According to AM05+SOC, MgSc2Ir in Fm-3m has a cell volume per atom of 18.1 Å³ per atom.

According to DFT-r2SCAN, Hg2Zn2STe2Se in Pm has an enthalpy of formation of -0.42 eV atom⁻¹.

According to PET-MAD-S 1.6 (machine-learned potential), CaZrGa in P4/nmm has a C44 of 31.53 GPa, a Poisson's ratio (Voigt–Reuss–Hill average) of 0.288, a polycrystalline longitudinal sound velocity of 4.466 km s⁻¹, a polycrystalline transverse sound velocity of 2.439 km s⁻¹ and an elastic-constant Debye temperature T_D of 274.4 K.

According to PET-MAD-S 1.6+D3(BJ) (machine-learned potential), Sc4In2GaN7 in R3m, rhombohedral has a C44 of 112.1 GPa, a Poisson's ratio (Voigt–Reuss–Hill average) of 0.251, a polycrystalline longitudinal sound velocity of 7.886 km s⁻¹, a polycrystalline transverse sound velocity of 4.549 km s⁻¹ and an elastic-constant Debye temperature T_D of 671.7 K.

According to DFT-PBEsol, HfRuAl2 in I-4m2, tetragonal has a cell volume per atom of 15.5 Å³ per atom.

According to DFT (LDA), Sc5N4 in R-3m, rhombohedral has a density of states within about 0.2 eV of the Fermi energy of 0.279 states/eV per atom.

At the DFT-PBEsol level, HfZrSn in P4/nmm, tetragonal shows a cell volume per atom of 22.0 Å³ per atom.

At the DFT-r2SCAN level, La2Tl2SSe3 in P3m1, trigonal (lattice fixed to that of Y2Tl2SSe3) shows an avg. NN distance r_NN of 2.986 angstrom and a mean bond length between the La site and its 6 nearest neighbours of 2.925 angstrom.